First-principles data

## LaMo11Ir4 (P1), far pair
r2SCAN results
shortest distance between the two La atoms: 4.712 Å